Computed values

| Crystal | Space group | System | Theory | Remark | Result |
|---|---|---|---|---|---|
| MgSb2F8 | C2/m | sheet, 1 layer | PBEsol+D3(BJ) | - | E$_{vac}$ − E$_{VBM}$ 6.78 eV |
| TiAlN (titanium aluminum nitride) | #119 | (100) surface, slab thickness = 6.2 Å | DFT-LDA | doubtful: it includes the strain energy of another functional's geometry | surface energy γ 1.55 J m-2 |
| ZrRhGa intermetallic | #189 | (10-10) surface, slab thickness = 18.7 Å | GGA-PBEsol | - | surface energy γ 2.18 J m-2 |
| Hf$_3$Zr$_3$ZnBi$_2$ intermetallic | #157 | neutral Zn on the Zr site, 27-atom cell, μ$_i$ = μ$_i$(pure element) | PET-OMat-S (machine-learned potential) | - | formation energy 1.55 eV |